DFT results

Zn2SiS4 (space group I-42d) was studied in DFT (PBEsol), where its formation energy per atom equals -0.66 eV/atom.
Within DFT (PBEsol), TiWPtSi3 (space group Amm2) is found to have a formation energy per atom of -0.39 eV/atom.
CaPbP2O8 (space group C2/c) was studied in DFT (r2SCAN) (remark: doubtful: it includes the strain energy of another functional's geometry), where its formation energy per atom equals -2.36 eV/atom.
Within SCAN+rVV10, LaAg2Pb2 (space group I4/mmm) is found to have a formation energy per atom of -0.36 eV/atom.
Within PBEsol+D3, BaCaCd4As4 (space group Cmmm) is found to have a formation energy per atom of -0.50 eV/atom.
Li4ZrS4 (space group I-42m) was studied in PET-OMAD-S (machine-learned potential), where its formation energy per atom equals -1.33 eV/atom.
Within MACE-MPA-0 (machine-learned potential), NiAg2Cu2Ir2 (space group P1) (P1 ordered phase, 46% dissimilar pairs) is found to have a formation energy per atom of 0.25 eV/atom.
Within SevenNet-0 (machine-learned potential), AuHgF5 (space group C2/m) is found to have a formation energy per atom of -1.09 eV/atom.
Within DFT (r2SCAN), Ba2LaCoO6 (space group Fm-3m) is found to have a formation energy per atom of -2.50 eV/atom.
CoAu6Al (space group P4/mmm) was studied in MACE-MPA-0 (machine-learned potential) (remark: not the ground state), where its formation energy per atom equals 0.03 eV/atom.
Within WC, AlAgF6 (space group R-3) (remark: doubtful: a missing or small moment may come from starting with too little spin, or none) is found to have a formation energy per atom of -2.12 eV/atom.
Within hybrid DFT (HSE06), InAl2GaSb3As (space group Pm) (remark: doubtful: it includes the strain energy of another functional's geometry) is found to have a formation energy per atom of -0.27 eV/atom.
InAu2Sb (space group P4/mmm) was studied in hybrid DFT (HSE06) (remark: doubtful: it includes the strain energy of another functional's geometry), where its formation energy per atom equals -0.07 eV/atom.
Within DFT (r2SCAN), ordered ZnSe0.5Te0.5 (space group Cm) is found to have a formation energy per atom of -0.67 eV/atom.
Ru4Ni5 (space group I4/m) was studied in DFT (PBEsol), where its formation energy per atom equals 0.22 eV/atom.
Within DFT (LDA), MgZrIrCo (space group P-43m) (remark: doubtful: it includes the strain energy of another functional's geometry) is found to have a formation energy per atom of -0.42 eV/atom.
KAgGaBO4 (space group I-4) was studied in SevenNet-l3i5 (machine-learned potential), where its formation energy per atom equals -1.59 eV/atom.
HfZrWSe6 (space group P312) was studied in optB88-vdW (remark: doubtful: it includes the strain energy of another functional's geometry), where its formation energy per atom equals -0.98 eV/atom.
Ti2RuNi2Pt5 (space group P4/mmm) was studied in N12 (remark: doubtful: it includes the strain energy of another functional's geometry), where its formation energy per atom equals -0.39 eV/atom.
Within hybrid DFT (HSE06), NbNi2Pt3Al2 (space group P3m1) (remark: doubtful: it includes the strain energy of another functional's geometry) is found to have a formation energy per atom of -0.69 eV/atom.
Within hybrid DFT (HSE06), CdHg2ZnTe4 (space group I-4) is found to have a formation energy per atom of -0.43 eV/atom.
Sr3Pd3Ga2Sn (space group Imm2) was studied in r2SCAN+SOC (remark: doubtful: it includes the strain energy of another functional's geometry), where its formation energy per atom equals -0.66 eV/atom.
Within DFT (r2SCAN), BaIrGeO6 (space group P312) is found to have a formation energy per atom of -1.72 eV/atom.
Within PET-OMat-S (machine-learned potential), Nb3GeN (space group Cmcm) is found to have a formation energy per atom of -0.74 eV/atom.
Within DFT (r2SCAN), Fr2AgBr6 (space group Fm-3m) is found to have a formation energy per atom of -1.10 eV/atom.
LuScH2Br4 (space group P-6) was studied in rev-vdW-DF2, where its formation energy per atom equals -1.61 eV/atom.
Al2BN2Sb (space group P3m1) was studied in MACE-MPA-0 (machine-learned potential), where its formation energy per atom equals -0.50 eV/atom.
TiTaMo2O6 (space group R3) was studied in DFT (LDA) (remark: doubtful: it includes the strain energy of another functional's geometry), where its formation energy per atom equals -2.61 eV/atom.
Within rev-vdW-DF2, SnPtSSe3 (space group Cm) is found to have a formation energy per atom of -0.42 eV/atom.
Within RPA@r2SCAN, CaHF (space group P4/nmm) is found to have a formation energy per atom of -2.40 eV/atom.
Within DFT (r2SCAN), FeZnTi2O6 (space group R3) is found to have a formation energy per atom of -2.63 eV/atom.
Within PET-MAD-S 1.6 (machine-learned potential), Ta3WSe8 (space group R-3m) (remark: doubtful: it includes the strain energy of another functional's geometry) is found to have a formation energy per atom of -0.77 eV/atom.